Calculated properties

| compound | symmetry | system | theory | remark | result |
|---|---|---|---|---|---|
| PdAgCuS4 | Imma | at a pressure of 3 GPa | r2SCAN | - | calculated energy band gap 0.00 eV |
| CrMn2Pt | Fm-3m | - | LDA | doubtful | E_form 0.14 eV/atom |
| WMn4 | I4/m | - | PBEsol | - | V/N 11.8 A^3/atom |
| MgZnAl4O8 | Amm2 | - | HSE06 | - | calculated energy band gap 6.05 eV |
| Ta2Se5 | C2/c | - | r2SCAN | - | E_form -0.66 eV/atom |
| K2AlH5 | P4/mmm | - | r2SCAN | - | elastic stiffness coefficient c13 11.66 GPa; elastic stiffness coefficient c33 66.10 GPa; elastic stiffness coefficient c44 17.92 GPa; Hill-averaged Poisson ratio 0.205; polycrystalline longitudinal sound velocity 5.426 km/s; polycrystalline transverse sound velocity 3.304 km/s |
| Rb4SiO4 | P-1 | -2% uniaxial strain along [100] | PBEsol | - | elastic strain energy 1.124 meV/atom; uniaxial stress (+ tensile, − compressive) -0.779 GPa |
| Sc2MnPt9 | I4/mmm | - | PBEsol | not the ground state | magnetic moment per atom 0.34 μ_B/atom |
| Pd3Co4Ni | Pm | - | SOGGA | doubtful: it includes the strain energy of another functional's geometry | E_form 0.06 eV/atom |
| Ba2GaO3Br | P4/nmm | - | MACE-MPA-0 (machine-learned potential) | doubtful: the cell is unstable against strain in DFT | incompressibility 24 GPa |
| Y4AsN2Se | P2/m | - | HSE06 | - | D(E) averaged from about 0.2 eV below to about 0.2 eV above E_F 0.212 states/eV per atom; polycrystalline shear modulus in the Voigt-Reuss-Hill approximation 75.14 GPa; Young's modulus E in the Hill approximation 185.6 GPa; Hill-averaged Poisson ratio 0.235; polycrystalline longitudinal sound velocity 6.050 km/s; polycrystalline transverse sound velocity 3.561 km/s |
| W3VSe3Te5 | P3m1 | - | rev-vdW-DF2 | - | V/N 23.5 A^3/atom |
| KNiRhCl6 | P-31m | - | r2SCAN+rVV10 | - | E_form -1.18 eV/atom |
| TaPt5 | C2/m | - | LDA | - | V/N 15.0 A^3/atom |
| W3TiC2Ge2 | P3m1 | on the lattice of Nb3TiC2Ge2 | LDA | - | D(E) averaged from about 0.2 eV below to about 0.2 eV above E_F 0.406 states/eV per atom |
| NbMo2SiC4 | P3m1 | P3m1 order with 40% unlike pairs | HSE06 | doubtful: it includes the strain energy of another functional's geometry | energy per atom referenced to the P3m1-ordered phase with 20% unlike pairs 23.09 meV/atom |